Computed values

When NiPt₂ (P-3m1) is calculated with DFT-PBEsol, the volume is 13.7 Å^3/atom.
We ran DFT-PBEsol on a neutral vacant calcium site in CaF₂ (Pnma) (24 atoms/cell) and found that its average outward displacement of the defect's nearest neighbors is 0.140 Å and its largest displacement of a host atom is 0.407 Å.
We ran DFT-PBE on the (100) surface of HfTiO4 (C2/m) (10.2 Å film) and found that its mean NN distance is 1.953 Å, its z_max − z_min of the slab's atomic positions is 8.574 Å and its min. internuclear distance is 1.892 Å.
We ran LDA (VWN) on a (001) film of NaTl (about 8 Å thick) and found that its calculated electronic band gap is 0.00 eV.